Simulation summary

Pt₄Pd₄Zn (I4/mmm, No. 139), (110) facet, film 5.8 angstroms in thickness / r²SCAN / mean nearest-neighbor separation 2.673 Å / distance between the top and bottom atomic planes of the slab 3.822 Å / shortest interatomic distance 2.667 Å
Y3PtIn3Sn2 (P-62m), (10-10) surface, 19.5 Å film / r²SCAN / mean nearest-neighbor separation 2.899 Å / distance between the top and bottom atomic planes of the slab 17.82 Å / shortest interatomic distance 2.759 Å
PdCu₄ (C2/m, No. 12), (010) facet, film 3.7 angstroms in thickness / r²SCAN / mean nearest-neighbor separation 2.478 Å / distance between the top and bottom atomic planes of the slab 1.933 Å / shortest interatomic distance 2.460 Å
Y2ScIn2 (P4/mbm), (100) surface, 11.7 Å film / r²SCAN / mean nearest-neighbor separation 3.030 Å / distance between the top and bottom atomic planes of the slab 10.23 Å / shortest interatomic distance 2.868 Å
MnRh₃Pt (P2₁/m, No. 11), (010) facet, film 5.7 angstroms in thickness / PBEsol (remark: not the ground state) / mean nearest-neighbor separation 2.590 Å / distance between the top and bottom atomic planes of the slab 3.821 Å / shortest interatomic distance 2.548 Å
Hg2SeTe (I-42d), (110) surface, 4.5 Å film / r²SCAN / mean nearest-neighbor separation 2.650 Å / distance between the top and bottom atomic planes of the slab 2.980 Å / shortest interatomic distance 2.597 Å
RhPdAs, (101̄0) surface slab, ~11 Å thick, indexed on the ordered crystal's axes, outermost Pd replaced by Cu / PBEsol / mean nearest-neighbor separation 2.436 Å / distance between the outermost atomic planes 9.329 Å / distance from a substituted site to the nearest host atom in the film 2.442 Å
HfNiGe2 (P4/nmm), (100) surface, 5.7 Å film / PBEsol / mean nearest-neighbor separation 2.521 Å / distance between the top and bottom atomic planes of the slab 4.112 Å / shortest interatomic distance 2.308 Å